Simulation summary

hybrid DFT (HSE06) predicts that a Si dangling bond (backed by three O) near the interface of SiO2 on Si(001) (model 3) (3.6 Å into the amorphous SiO2 from interface 2, total charge 0, reaction: Si• + H2O → Si-OH + H) (remark: one path at one site in one model; the released atom ends up bonded, not free; not checked against measurements) has an energy of the initial state relative to the neutral dangling bond alone and H2O in the gas of -0.19 eV and an energy of the transition state relative to the neutral dangling bond alone and H2O in the gas of 0.80 eV.

r²SCAN+rVV10 predicts that a surface Ru atom (bonded to O and 9 Ru, and to N of the adsorbate; 1.0 Å below the adsorbate-free surface's top heavy atom) beside intact adsorbed NH2 on Ru(0001)-p(2×2)-O (θ = 1/4, hcp sites) (areal coverage of 0.99 per square nanometer) has a bond length Ru-O of 2.05 Å, a shortest bond length Ru-Ru of 2.57 Å, a longest bond length Ru-Ru of 2.91 Å and a bond length Ru-N (to the adsorbate) of 2.14 Å.

HSE06 on r²SCAN geometries gives an O atom (bonded to 1 In and 3 Zn; 3.41 Å from the defect) at an O vacancy (charge 0; the missing O was bonded to 1 In, 1 Ga and 2 Zn; nearest metals In at 1.5 Å, Zn at 2.2 Å, Zn at 2.3 Å, Ga at 2.7 Å and Zn at 3.5 Å) in amorphous In-Ga-Zn oxide (In:Ga:Zn = 1:1:2) (remark: such values missed their lab check; a learned potential made the glass) a quadrupole coupling C_Q of ¹⁷O of -3.88 MHz.

RPBE on rescaled r²SCAN geometries gives an unsupported (100) film with a thickness of 1.71 nm, made of metallic rhodium (Fm$\bar{3}$m, cubic) (9 atomic layers thick, [001] transport direction, T = 300 K) (remark: not checked against measurements) a ballistic conductance per width of 40.3 G₀/nm, a ballistic conductance per cross-sectional area of 1.80 ×10¹⁵ S/m², a ratio to the bulk's ballistic conductance per area of 0.774 and a ratio to the bulk's conductivity (at the same constant relaxation time) of 0.591.

ωB97M-V//r²SCAN+rVV10 predicts that the reaction GeCl2(g) + H* → GeHCl2* (insertion in a surface bond) at a surface Si atom on Si(110)-H surface (periodic surface cell, 1.25 nm²) (remark: not checked against measurements) has an activation barrier (from the adsorbed state) of 1.45 eV, a transition-state energy (relative to the separated reactants) of 0.99 eV, a reverse barrier of 1.82 eV and an overall barrier (largest rise from any state to a later one) of 1.45 eV.

transition-state theory with Eckart tunneling on r²SCAN-D4//ωB97X-D3(BJ) gives the gas-phase oxidative addition CuCl + SiH2Cl2 → Cu(SiH2Cl)Cl2 (remark: the same calculation in ωB97M-V missed its lab check on rates; needs a change of spin, so may be far slower; may be far slower at low pressure; a path in another spin may be far faster) a log10 of the rate constant in cm³ molecule⁻¹ s⁻¹ (100 °C, triplet path, high-pressure limit) of -38.0, a log10 of the rate constant in cm³ molecule⁻¹ s⁻¹ (200 °C, triplet path, high-pressure limit) of -32.7, a log10 of the rate constant in cm³ molecule⁻¹ s⁻¹ (300 °C, triplet path, high-pressure limit) of -29.2 and a log10 of the rate constant in cm³ molecule⁻¹ s⁻¹ (400 °C, triplet path, high-pressure limit) of -26.7.

LAK on r²SCAN geometries predicts that a Ga atom (bonded to 4 O; 2.81 Å from the defect) at an O vacancy holding one H (charge -1; as H on metal; the missing O was bonded to 2 In, 1 Ga and 1 Zn; nearest metals In at 1.6 Å, In at 2.0 Å, Zn at 2.2 Å, Ga at 3.3 Å and Ga at 3.4 Å) in amorphous InGaZnO4 (remark: such values missed their lab check; a learned potential made the glass; metals trap two of the electrons, and in HSE06 such forms are almost never as stable as charge +1) has a quadrupole coupling C_Q of ⁷¹Ga of 24.4 MHz.

one-shot HSE06 on r²SCAN+rVV10 orbitals and geometries predicts that an M-phase (P21/c) HfO$_2$ (111) film with 5 layers of metal ions and vacuum on both sides (adsorbate-free (2 × 1) surface unit cell) (remark: not checked against measurements) has a surface energy (mean of both faces) of 1.35 J/m² and an energy relative to the bulk monoclinic (P21/c) phase of 409.6 meV per cation.

ωB97M-V//r²SCAN+rVV10 predicts that the reaction SiCl2(g) + CH3* → CH2(SiHCl2)* (insertion in a surface bond) at a surface C atom on otherwise hydrogen-covered 4H-SiC(000$\bar{1}$) (H* on an C next to the site, 0.98 nm² cell) (remark: not checked against measurements) has an adsorption energy before reaction (negative if bound) of -0.31 eV and a reaction energy (from the separated reactants to the product) of -1.49 eV.

ωB97M-V//r²SCAN+rVV10 gives BuSH adsorbed on α-quartz SiO2(0001) with 9.7 geminal silanols per nm² (coverage 0.70 × 10¹⁴ cm⁻², molecular state) (remark: the same calculation in r2SCAN+rVV10 missed its lab check) an adsorption energy (negative if bound) of -0.46 eV.

harmonic transition-state theory on rev-vdW-DF2 gives SiH$_3$Br(ads) → SiH$_2$Br(ads) + H(ads) on Si-terminated C54-phase TiSi$_2$(111) (remark: this method missed its lab check on barriers; the saddle is mainly another motion than the bond's breaking) a log10 of the backward rate constant in s⁻¹ (300 °C, per site at unit coverages) of 6.2 and a log10 of the reaction probability per collision from the gas (300 °C) of -1.8.

r²SCAN+rVV10 predicts that the reaction N-H* + Mo(MeCp)(CO)2(NO) → N-Mo(CO)2(NO)* + MeCpH (Mo(MeCp)(CO)2(NO) = dicarbonyl(methylcyclopentadienyl)(nitrosyl)molybdenum) at a full inhibitor layer of acetylacetone (enol) (bound by Hacac + NH2* → C5H7O2* + NH3; 3.4 per nm²) on amorphous Si3N4 with 4.3 NH2 and 4.3 NH per nm² (1.16 nm² cell) (remark: not checked against measurements; from a constrained structure, not a true saddle; its edge-sharing tetrahedra may be unusually reactive; one patch of a glass that a learned potential made; the slab has a lower form) has a transition-state energy (relative to the separated reactants) of 5.16 eV, an activation barrier (from the adsorbed state) of 5.80 eV and a shift of the transition-state energy by the inhibitor (inhibited less uninhibited surface, each at its best site) of 4.54 eV.

PBEsol + Landauer transport predicts that the Σ19 (331)[1-10] symmetric tilt grain boundary in fluorite CoSi2 (remark: the same calculation in r2SCAN missed its lab check on pure metals' clean boundaries) has a specific resistance of 1.12 fΩ m², a mean electron reflection probability of 47.6 % and a Landauer conductance per area of 0.4257 ×10¹⁵ S/m².

DD-RSH-CAM predicts that B on In's site in In3AlAs4 (P-43m) (an ordered alloy) has an only stable charge of 0.00 e.

r²SCAN+rVV10//rev-vdW-DF2 predicts that the reaction MoCpN(CO)* → MoCp(CO)* + N* on Mo(110) (remark: this method puts whole depositions too far uphill; close to its periodic image, so may depend on the cell's size) has a reaction energy (each species adsorbed separately) of 0.48 eV.

hybrid DFT (HSE06) gives an O atom (bonded to 2 Hf at 1.92 to 1.93 Å with an angle of 139°; 2.3 Å from the defect's centre; 0.3 Å into the monoclinic HfO2 from the interface) at interstitial H (charge -1; 1.2 Å into the monoclinic HfO2 from the interface) in a stack of monoclinic HfO2(001) on amorphous SiO2 (remark: one small model of the interface) an intrinsic-atomic-orbital (IAO) charge of O (ground state) of -0.66 e.

r²SCAN+rVV10 gives non-polar orthorhombic (Pbcn) HfO2 with Ca on 3.12% of the cation sites and compensating vacancies on 1.56% of the O sites (clamped to the polar phase's (111) plane at +3% biaxial strain, in its own lowest orientation, one quasi-random Hf31CaO63 cell) (remark: not checked against measurements) an energy relative to the polar Pca21 film of 38.7 meV per formula unit.

HSE06-D3//r²SCAN+rVV10 predicts that atomic F adsorbed on fluorinated rutile GeO2(110), with 5.6 terminal F and 5.6 bridging F per nm² (surface concentration 0.93E14 cm-2) (remark: not checked against measurements; depends on the slab's thickness) has an adsorption energy (negative if bound) of -0.06 eV and an adsorption energy (against half a free F2 molecule) of 0.71 eV.

PBE0-D3(BJ) predicts that the gas-phase reaction AlCl2(OH) → AlCl(OH) + Cl has a Al-Cl distance to the leaving ligand in the reactant of 2.078 Å, a total Wiberg-Mayer bond order to the leaving ligand of 0.94, a relaxed force constant of the bond that breaks of 272 N/m, a Bader charge on the leaving ligand in the reactant of -0.81 e and an electronic dissociation energy to unrelaxed fragments of 483 kJ/mol.

r²SCAN + Kubo-Greenwood on PBEsol geometries predicts that randomly placed interstitial N atoms in MoSi2 (I4/mmm) (3.2 per 100 lattice sites, atoms at rest, averaged over directions) (remark: not checked against measurements; over 15% unsure, as the sampled cells differ; the extrapolation to zero broadening is over 20% unsure; the cells have too few levels near the Fermi level for a sure extrapolation; the host has few or slow carriers, so it may be off severalfold) has a residual resistivity of 156 μΩ cm and a residual resistivity per defect concentration of 49 μΩ cm per % of sites.

HSE06 ΔSCF gives an O atom (bonded to 1 Si at 1.60 Å and 1 Hf at 1.95 Å with an angle of 172°; 1.6 Å into the amorphous HfO2 from the SiO2/HfO2 interface nearest the channel's lower face) in a stack of HfO$_2$ on Si(110) with an interfacial SiO$_2$ layer (remark: atoms' shifts narrowly missed their lab check; one small model of the interface; includes this model's interface dipole) a core-level O 1s binding-energy shift (relative to the mean line inside the amorphous SiO2 on the channel's upper face) of -1.29 eV.

transition-state theory on optB88-vdW//r²SCAN+rVV10 predicts that the reaction Hacac → acac* + H* (by O-H scission; Hacac = acetylacetone (enol)) on bare Co(0001) (0.84 nm² cell, gas at 10 Pa) (remark: r2SCAN+rVV10 missed its lab check on sticking probabilities; assumes that the H is carried off; with estimated vibrations) has a log10 of the net rate per site in s⁻¹, ignoring competing reactions (150 °C) of 3.7, a log10 of the net rate per site in s⁻¹, ignoring competing reactions (250 °C) of 2.7, a log10 of the net rate per site in s⁻¹, ignoring competing reactions (350 °C) of 2.1 and a log10 of the net rate per site in s⁻¹, ignoring competing reactions (450 °C) of 1.6.

DFT (r2SCAN) gives rock salt AlN with Be on 12.5% of the cation sites and Si on 12.5% of the cation sites (stress-free, one quasi-random Al36Be6Si6N48 cell) (remark: not checked against measurements) a lattice constant a of 3.997 Å.

ωB97M-V//ωB97X-D3(BJ) gives the dissociation of an isolated CH$_2$F$_2$ molecule into CHF$_2$ and H⁻ upon capture of a free electron (remark: not checked against measurements) a thermochemical threshold energy at 0 K of 3.53 eV.

RPBE ΔSCF on r²SCAN+rVV10 geometries predicts that a surface Al atom (bonded to 6 Ru and 4 Al, and to Al of the adsorbate; 0.1 Å below the adsorbate-free surface's top heavy atom) beside intact adsorbed AlMe3 on pristine RuAl(110) (areal coverage of 1.00 per square nanometer) (remark: its lab check passed, but had no case like this) has a core-level Al 2p3/2 binding-energy shift (relative to the substrate's own line) of 0.12 eV.

r²SCAN+rVV10//rev-vdW-DF2 predicts that SiH$_4$ adsorbed on the Co/Si-terminated (100) surface of CoSi precovered with Co at 20.5 nm⁻² (cell cross-section 1.17 nm^2) (remark: the same calculation in rev-vdW-DF2 missed its lab check on clean surfaces; the energy of spin polarization is rev-vdW-DF2's; it may split as it lands; the slab's lower magnetic state isn't used) has an adsorption energy (negative if bound) of -2.18 eV.

optB88-vdW//rev-vdW-DF2 gives the reaction Ti(NH3)(Cp)* → Ti(NH3)* + (Cp)* on N/Ti-terminated TiN(100) (remark: the same calculation in rev-vdW-DF2 missed its lab check) an activation barrier from the adsorbed reactant of 1.87 eV.

transition-state theory on r²SCAN+rVV10 (no better than guessing on published processes) predicts that the initial uptake of BCl3 with no inhibitor on bare Si(100), with buckled dimers (p(2×2)) versus amorphous Si3N4 with 4.3 NH2 and 4.3 NH per nm² (P$_{prec}$ = 10 Pa) (remark: this method missed its lab check on sticking probabilities; first steps on ideal surfaces, not a film's selectivity; one patch of a glass that a learned potential made; the slab has a lower form; this approach missed its lab check on selectivity; uptake on bare Si may be too high) has a log10 of the uptake rate on bare Si over that on Si3N4 (400 °C) of -0.1.

DFT (LDA) predicts that ZrO$_2$:Sr (Pca2₁, 3.12% cation-site substitution, 1.56% of O sites vacant for charge balance) (single-domain (001) epitaxial film at +2% in-plane biaxial strain, single Zr$_{31}$SrO$_{63}$ SQS, 1 ∥ long axis, 3 ∥ polarization defined relative to the fluorite phase) (remark: not checked against measurements) has an elastic constant C11 of 300 GPa, an elastic constant C22 of 350 GPa, an elastic constant C33 of 327 GPa, an elastic constant C23 of 109 GPa, an elastic constant C13 of 96 GPa and an elastic constant C12 of 102 GPa.

CCSD(T)//ωB97X-D3(BJ) gives bond scission in a free W(OH)$_2$ molecule to form W(OH) and OH (remark: not checked against measurements; a ground state's spin is unsure) a bond dissociation energy at 0 K of 5.35 eV.

RPBE//rev-vdW-DF2 gives surface-bound NO on the mixed Ru/Si-terminated (110) plane of RuSi with the CsCl crystal structure (cell cross-section 0.97 nm^2) (remark: not checked against measurements) a mean adsorption energy per adsorbate (negative if bound) (12.3 per nm²) of -0.64 eV.

rev-vdW-DF2//r²SCAN+rVV10 predicts that the reaction O-H* + MoCl5 → O-MoCl4* + HCl at a full inhibitor layer of benzenethiol (bound by PhSH + OH* → C6H5S* + H2O; 2.7 per nm²) on amorphous Al$_2$O$_3$ film surface with an areal OH density of 7.2/nm² (simulation cell cross-section 1.11 nm²) (remark: not checked against measurements; from a constrained structure, not a true saddle; one patch of a glass that a learned potential made; the slab has a lower form) has a transition-state energy (relative to the separated reactants) of 0.24 eV, an activation barrier (from the adsorbed state) of 1.72 eV and a shift of the transition-state energy by the inhibitor (inhibited less uninhibited surface, each at its best site) of 1.25 eV.